Computed values

Crystal	Functional	Result
(111) facet of Au (165 °C, 100 Pa)	RPBE	minimum exchange energy with the second layer 0.00 eV; E_a(O + H) 0.84 eV; ΔE‡(OH + H) 0.38 eV
Os3Ag on Os(0001) at a strain of −1%, a temperature of 265 °C and a pressure of 1000 Pa	RPBE	minimum exchange energy with the second layer 2.20 eV; E_a(O + H) 1.76 eV; ΔE‡(OH + H) 0.91 eV
slab of Ir3Au on Rh(111) with an interlayer of ruthenium (strained by +1%)	RPBE	minimum exchange energy with the second layer 0.11 eV; OH adsorption energy minus the scaling prediction 0.11 eV; dissolution potential 1.23 V
Ag3Pd on Ag(111) at 400 °C and 100 Pa	VASP (RPBE)	minimum exchange energy with the second layer -0.25 eV; E_a(O + H) 0.84 eV; log10 of the cleaning time in s 0.88